Simulation summary

Within MACE-MPA-0 (machine-learned potential), the neutral Al vacancy in rhombohedral ScGa2AlO6 in R3 (relative to the pure elements, supercell of 40 atoms) is found to have a ΔEf of 11.04 eV.

orthorhombic MnVO4 in Cmmm was studied in hybrid DFT (HSE06), where its largest atomic spin magnetic moment equals 2.656 μ_B.

The neutral Sr vacancy (7-fold site) in orthorhombic Sr3GaP3 in Cmce (28 atoms/cell) was studied in DFT-PBEsol (remark: doubtful), where its net spin magnetic moment per cell equals 0.377 μ_B and its largest atomic spin magnetic moment equals 0.029 μ_B.

The (001) surface of InBi in P4/nmm (14.6 Å film) was studied in DFT-PBE, where its work function equals 4.12 eV.

Si incorporated on the P sublattice in tetragonal Y2PCl3 in P4/mmm (site fraction 1/4) was studied in PET-OMat-S (machine-learned potential), where its ΔE_sub equals 2.06 eV.

SnSi2Ge3 in I-4m2 was studied in DFT-PBEsol (remark: without LO-TO splitting), where its highest optical phonon frequency at Γ equals 386 cm^-1.

The (100) facet of monoclinic ZrTiO4 in P21 (film thickness 9.9 Å) was studied in DFT-PBEsol (remark: doubtful: it includes the strain energy of another functional's geometry), where its E_surf equals 1.28 J/m^2.

Within RPBE, Au incorporated on the Cu sublattice (site 2 of 2) in orthorhombic Cu3CdAl8 in Cmmm (site fraction 1/6) is found to have a density of states within about 0.4 eV of the Fermi energy of 0.267 states/eV per atom.

Within DFT-PBEsol, the neutral O vacancy in ReO3-type WO3 (32 atoms/cell) (remark: doubtful: the moment doesn't fit the electron count, so bands are partly filled on this k-mesh) is found to have a net spin magnetic moment per cell of 0.656 μ_B and a largest atomic spin magnetic moment of 0.128 μ_B.

Within hybrid DFT (HSE06), a (001) film of Ba2SnO4 (about 13 Å thick, with Sr for the outermost Ba) is found to have a theoretical band gap of 4.23 eV.

Within DFT (r2SCAN), a (110)-cut slab of YAuPb (~10 Å thick) is found to have a density of states within about 0.2 eV of the Fermi energy of 0.398 states/eV per atom.

YAl2InN4 in Cmmm was studied in DFT-PBE (remark: doubtful: the cell and its end members may not have kept one structure), where its enthalpy of mixing ΔH_mix from the Cmmm end members YAl3N4 and YIn3N4 equals 197.3 meV/atom.

Within DFT-PBEsol, a (110)-cut slab of LiCl (ca. 7 Å thick, outermost lithium exchanged for silver) is found to have an average distance from each atom to its closest neighbor of 2.535 angstrom, a distance between the outermost atomic planes of 5.802 angstrom and a shortest interatomic distance between a substituted site and the remainder of the film of 2.539 angstrom.

cubic AlIn3N4 in P-43m was studied in revTPSS, where its atomic volume equals 14.3 Å³ per atom.

The neutral N vacancy (next to 3 Sc and 3 Y) in triclinic YScN2 in P-1 (24 atoms/cell) was studied in DFT (LDA), where its theoretical energy gap between occupied and unoccupied states equals 0.000 eV.

Within PW91, orthorhombic InSb in Pmmn is found to have a density of states within about 0.2 eV of the Fermi energy of 0.392 states/eV per atom and an average Fermi velocity of 11.78 10⁵ m/s.

Within DFT-PBEsol, the (11-20) facet of rhombohedral LaGaO3 (film thickness 8.3 Å) is found to have a conduction band minimum below the vacuum level of 3.49 eV.

A (11-20)-cut slab of MgCdS2 (~8 Å thick ({110} of the parent cubic lattice), outermost S replaced by Te) was studied in WC, where its conduction band minimum below the vacuum level equals 3.72 eV.

Mo in Im-3m was studied in DFT (LDA), where its density of states within about 0.2 eV of the Fermi energy equals 0.615 states/eV per atom and its average Fermi velocity equals 8.198 10⁵ m/s.

Within DFT-PBE, the (010) facet of orthorhombic HfZr3O8 in Immm (film thickness 3.5 Å) is found to have an E_surf of 1.86 J/m^2.

A neutral Te vacancy (site 3 of 3) in Sb4SeTe5 in P-1 (30-atom cell, from the pure elements) was studied in PBE+D3 (remark: doubtful: it includes the strain energy of another functional's geometry), where its ΔEf equals 1.56 eV.

Within DFT-PBE, the (100) facet of monoclinic TaAsP in C2/m (film thickness 12.0 Å) is found to have a work function of 4.67 eV.

Within DFT-PBEsol, a (10-10)-cut slab of ZrN (ca. 8 Å thick, outermost nitrogen exchanged for carbon) is found to have a density of states within about 0.2 eV of the Fermi energy of 0.345 states/eV per atom.

Within DFT-PBEsol, the (100) facet of monoclinic La4N3H3 in P2/m (film thickness 18.0 Å) is found to have a VBM depth below vacuum of 3.81 eV.